Calculated properties

## 2H-WTe2 (P63/mmc)
LDA results
remark: doubtful: it includes the strain energy of another functional's geometry
ΔH$_f$: 0.0 eV/atom
lab value: WTe2 (Pmn21): formation enthalpy -38 kJ/mol (single crystal, 298.15 K, fluorine combustion calorimetry)

## Ta2Ru3Al3 (Pmmm)
GGA-PBE results
ΔH$_f$: -0.4 eV/atom

## trigonal SnSi$_2$ (tin silicide) (P$\bar{3}$m1)
GGA-PBE results
ΔH$_f$: 0.2 eV/atom

## orthorhombic ScNbO$_4$ (scandium niobium oxide) (Cmmm)
GGA-PBE results
remark: doubtful: it includes the strain energy of another functional's geometry
ΔH$_f$: -3.0 eV/atom

## monoclinic ZnGeO$_3$ (C2/c)
GGA-PBE results
ΔH$_f$: -1.5 eV/atom

## orthorhombic TiVGe$_4$ (titanium vanadium germanide) (F222)
SCAN results
remark: doubtful: it includes the strain energy of another functional's geometry
ΔH$_f$: -0.3 eV/atom

## PTaC2 (P63mc)
PBE+D3(BJ) results
ΔH$_f$: 0.3 eV/atom

## tetragonal Sr$_2$TiSnO$_6$ (strontium titanium tin oxide) (I4/m)
GGA-PBEsol results
ΔH$_f$: -2.8 eV/atom

## Sc7AlN8 (R-3m)
GGA-PBEsol results
remark: doubtful: it includes the strain energy of another functional's geometry
ΔH$_f$: -2.3 eV/atom

## orthorhombic PbGe$_7$ (lead germanide) (Pmm2)
r2SCAN+SOC results
remark: doubtful: it includes the strain energy of another functional's geometry
ΔH$_f$: 0.1 eV/atom

## Ga5AlN6 (R3)
GGA-PBEsol results
ΔH$_f$: -0.8 eV/atom

## hexagonal Nb-Mo-Co compound NbMoCo$_6$ (P$\bar{6}$m2)
MACE-MPA-0 (machine-learned potential) results
ΔH$_f$: -0.1 eV/atom